* O atom occupying an interstitial site at the asymmetric Σ23 (5 1̄4 3)/(5̄ 1̄3 6) interface between bcc Mo grains misoriented by 40.5°, site ranked 54 of 86 by stability with a machine-learned interatomic potential (1 = most stable), 0.66 solute atoms/nm²: r2SCAN (remark: not checked against measurements) segregation energy relative to the most stable bulk Mo site (negative = bound) -1.17 eV